Calculated properties

[r2SCAN meta-GGA] added nickel atom in amorphous silicon oxycarbide with 9% C and no H, charge 0, mean over cells' lowest sites (remark: this method missed its lab check; the glass is a bond-switching model): distance between Ni and the closest atom = 1.96 angstrom
[r2SCAN meta-GGA] hexagonal gallium nitride (GaN) (space group P63mc, no. 186), substitutional Ni on the Ga site at a perfect basal ⟨a⟩ screw dislocation, Burgers vector 1/3⟨11-20⟩, line along ⟨11-20⟩, core structure: shuffle set, in the middle of a six-membered ring, one defect per 12.7 Å of line: dNN(Ni) at the dislocation core, q = -1 = 2.00 angstrom, Löwdin charge on Ni at the dislocation core in charge state -1 = 1.21 e, Hirshfeld magnetic moment of Ni at the dislocation core in charge state -1 = 1.55 μB, core-centre distance of the minimum-energy site, charge -1 = 1.3 angstrom, Voronoi excess volume, before segregation, of its most favourable core site at charge -1 = 2.1 %
[r2SCAN meta-GGA] GaP (space group F-43m), Ni on Ga's site at the P core of the perfect 60° dislocation, Burgers vector 1/2⟨110⟩, line along ⟨110⟩, glide plane (111), core structure: glide set, with a 5/7 ring and a single period, one defect per 15.4 Å of line: dNN(Ni) at the dislocation core, q = +1 = 2.16 angstrom, Löwdin charge on Ni at the dislocation core in charge state +1 = 0.60 e, core-centre distance of the minimum-energy site, charge +1 = 2.9 angstrom, Voronoi excess volume, before segregation, of its most favourable core site at charge +1 = -6.5 %
[r2SCAN meta-GGA] hexagonal silicon carbide (SiC) (space group P63mc, no. 186), Ni_Si at an a-type edge threading dislocation, 4H polytype, Burgers vector 1/3⟨11-20⟩, line along [0001], glide plane (1-100), lowest core structure found, one defect per 10.1 Å of line: dNN(Ni) at the dislocation core, q = -1 = 1.84 angstrom, Löwdin charge on Ni at the dislocation core in charge state -1 = 0.86 e, Hirshfeld magnetic moment of Ni at the dislocation core in charge state -1 = 0.65 μB, core-centre distance of the minimum-energy site, charge -1 = 0.2 angstrom, Voronoi excess volume, before segregation, of its most favourable core site at charge -1 = 36.3 %
[r2SCAN meta-GGA] amorphous TiSi2O6 with one added Ni atom, charge +3, mean over cells' lowest sites (remark: this method missed its lab check; a learned potential made the glass; charge or spin leaves the guest in some cells; an electronic state is unsure): distance between Ni and the closest atom = 1.88 angstrom